Calculated properties

When the H$_{3}$CO–Si(O)(O)–Si–NH$_{2}$ dimer reconstruction is calculated with DFT-PBE, the strain and crowding energy is 0.72 eV per dimer. When the HO–Si–Si–OH dimer with one O atom inserted into the dimer bond is calculated with DFT-PBE, the strain and crowding energy is -0.47 eV per dimer and the ionisation energy is 4.80 eV. We ran DFT-PBE on the F–Si(O)–O–Si–OH dimer and found that its strain and crowding energy is 0.32 eV per dimer. We ran DFT-PBE on the Si–Si dimer with HCC– on the left atom and –OCH$_{3}$ on the right under −1% applied strain and found that its strain and crowding energy is 0.16 eV per dimer and its ionisation energy is 3.60 eV. We ran DFT-PBE on HS–Si–Si–OCH3 dimers at −0.5% strain and found that its strain and crowding energy is 0.08 eV per dimer and its ionisation energy is 4.25 eV. When H–Si(NH)–NH–Si–Cl dimers at +0.5% strain is calculated with DFT-PBE, the strain and crowding energy is 1.08 eV per dimer and the ionisation energy is 4.53 eV. We ran DFT-PBE on the H$_{3}$CO-Si-NH-Si(O)-Cl dimer configuration and found that its strain and crowding energy is 0.82 eV per dimer. We ran DFT-PBE on the Si–Si dimer with H$_{3}$C– on the left atom and –NH$_{2}$ on the right under −0.5% applied strain and found that its strain and crowding energy is 0.19 eV per dimer and its ionisation energy is 3.69 eV. When H2N–Si–S–Si(O)–OH dimers at −0.5% strain is calculated with DFT-PBE, the strain and crowding energy is 0.88 eV per dimer. When the H$_{3}$C–Si(O)–O–Si–Cl surface dimer under +1% strain is calculated with DFT-PBE, the strain and crowding energy is 0.67 eV per dimer and the ionisation energy is 4.75 eV. We ran DFT-PBE on the H-Si-NH-Si(O)-Cl surface dimer at −1% strain and found that its strain and crowding energy is 0.81 eV per dimer and its ionisation energy is 4.75 eV. We ran DFT-PBE on a surface with F–Si(O)–O–Si–OCH$_{3}$ dimers at an applied strain of +1% and found that its strain and crowding energy is 0.30 eV per dimer and its ionisation energy is 4.85 eV. When H2N–Si–NH–Si–OCH3 dimers at +1.5% strain is calculated with DFT-PBE, the strain and crowding energy is -0.03 eV per dimer and the ionisation energy is 3.50 eV. When F–Si(O)(O)–Si–H dimers at +1% strain is calculated with DFT-PBE, the strain and crowding energy is 0.65 eV per dimer and the ionisation energy is 5.52 eV. We ran DFT-PBE on the HO–Si(NH)–O–Si–Br surface dimer under +1.5% strain and found that its strain and crowding energy is 0.56 eV per dimer. When the HS–Si(O)–O–Si–CN surface dimer at +0.5% strain is calculated with DFT-PBE, the strain and crowding energy is 0.87 eV per dimer.